At the DFT (r2SCAN) level, CsTh₂Te₃ (P6₃/mmc, #194) shows a bulk modulus of 40 GPa.

At the r2SCAN+rVV10 level, OsC3O3F2 (P31) shows a hole self-trapping energy of 0.46 eV and a depth of the self-trapped hole's level of 1.23 eV.

According to r2SCAN+D4, ThI2Br2 (C2/m) has a net magnetic moment of 0.00 μB per atom.

At the DFT (r2SCAN) level, Li₄Zn₃S₅ (I4̄m2, #119) shows a bulk modulus of 60 GPa.

At the DFT (r2SCAN) level, Hf₂PbB₃ (P6̄m2, #187) shows a mean surface energy of the equilibrium shape of 0.41 J/m², a share of the equilibrium shape on its main form of face of 87 %, a flatness of the equilibrium shape of 12.53, an elongation of the equilibrium shape of 1 and a sphericity of the equilibrium shape of 0.39.

According to r2SCAN+U, a neutral O vacancy in Mg₂HfTiO₆ (Ibca, #73) (O-rich) has a formation energy of 5.98 eV.

At the hybrid DFT (HSE06) level, Ca3MgCdO5 (P1) shows a complexity factor of the electrons in HSE06 of 1, an electron mass in HSE06, in the lightest direction of 0.38 mₑ, an electron mass in HSE06, in the heaviest direction of 0.40 mₑ, a least vertical distance from the electrons' band to the next, near its edge, in HSE06 of 2.3 eV, an assured complexity factor of the electrons in HSE06 of 1 and an assured density-of-states mass of the electrons in HSE06 of 0.38 mₑ.

According to DFT (r2SCAN), the (211) surface of Ba4Sr5B6N12 (P-43m) (remark: may be polar) has a surface energy of 0.97 J/m².

At the DFT (r2SCAN) level, Mo₄Si₇ (P4̄c2, #116) shows a root-mean-square Fermi velocity of 2.44 10⁵ m/s, a plasma frequency along a of 2.45 eV, a plasma frequency along b of 2.45 eV and a plasma frequency along c of 1.46 eV.

According to DFT (r2SCAN), CuAl₂TaN₄ (P3̄m1, #164) has a bulk modulus of 211 GPa.

According to DFT (r2SCAN), IrPdGa₂ (Fm3̄m, #225) has a density of 12.78 g/cm³, an energy above competing phases of 97 meV/atom, a cohesive energy of 4.68 eV/atom and a states at Fermi level of 0.50 per eV per atom.

At the an optimally tuned hybrid (PBE-based) level, BaSrAlTaO₆ (F4̄3m, #216) shows a tuned share of exact exchange at short range of 25.8 % and a spread of the Wannier function that it's tuned on of 1.54 Å².

According to r2SCAN+rVV10, a (0001)-oriented Bi₃Sc₃Mo₂Se₁₀S₃ surface (P312, #149) has an ionization potential of 6.75 eV.

At the r2SCANh level, AuGa19Sn5O40 (Cm) shows a formation energy of -1.94 eV per atom.

According to r2SCAN+D4, NbTe₂ (Cc, #9) has a barrier to sliding of 2.39 meV/Å² and a barrier to sliding, at the harder gap if there are two of 2.39 meV/Å².

According to r2SCAN+rVV10, CdBeTe₂ (Cc, #9) has a volume of 27.8 Å³ per atom.

At the hybrid DFT (HSE06) level, Be₂GeSiP₄ (I4̄, #82) shows a computed band gap of 1.56 eV.

According to DFT (r2SCAN), the (10-10) surface of MoO3 (P63cm) has an ionization potential of 8.52 eV. In experiments on MoO3 (Pnma), the ionisation energy is 9.5 eV.

According to DFT (r2SCAN), Mg5TeSe3S (P21) has a net magnetic moment of 0.00 μB per atom.

According to hybrid DFT (HSE06), kotoite (Mg₃(BO₃)₂) has a net magnetic moment of 0.00 μB per atom.

According to DFT (r2SCAN), BaLa₁₂Sn₂TcO₂₄ (R3̄, #148) has a formation energy of -3.19 eV per atom.

According to r2SCAN+rVV10, CaY6ThON7 (P4/mmm) has a shear modulus of 114 GPa and a Young's modulus of 279 GPa.

At the DFT (r2SCAN) level, a neutral N vacancy in ScTi4N6 (Cmcm) shows a change of the net moment by a vacancy of 0.00 μB.

At the hybrid DFT (HSE06) level, SrB₇C₂N₄H₃ (P1, #1) shows a net magnetic moment of 0.00 μB per atom.